Calculated properties

[r2SCAN+rVV10] HBr-treated TiO2 anatase (101) (bare before treatment, 5.2 HBr/nm² adsorbed), 1.16 nm² cell (remark: from a provisional projection): mean Br-Ti ICOHP (added Br bonded to 1 Ti) = -3.81 eV, mean Br-Ti bond order ICOBI (added Br bonded to 1 Ti) = 0.88